Simulation summary

Pr2Co2SiC (No. 71); r2SCAN; modulus of rigidity (G): 38.2 GPa; modulus of elasticity: 102 GPa; lateral contraction ratio ν: 0.34; calculated density: 6.74 g/cm³; hydrostatic bulk modulus: 99.7 GPa; A^U: 1.9
AgMn3Sn2S8 (R3m); r2SCAN; largest magnetic moment from the spin density integrated over an atomic sphere: 4.05 Bohr magnetons
Ta5WMo6 (No. 71); r2SCAN; elastic stiffness constant C11: 371 GPa; elastic stiffness constant C12: 165 GPa; elastic stiffness constant C13: 219 GPa; elastic stiffness constant C22: 429 GPa; elastic stiffness constant C23: 165 GPa; elastic stiffness constant C33: 371 GPa
RhPtGe2 (P21/m); r2SCAN; elastic stiffness constant C44: 83.0 GPa; elastic stiffness constant C55: 98.0 GPa; elastic stiffness constant C66: 85.6 GPa; elastic stiffness constant C15: 0.5 GPa; elastic stiffness constant C25: -2.8 GPa; elastic stiffness constant C35: 1.8 GPa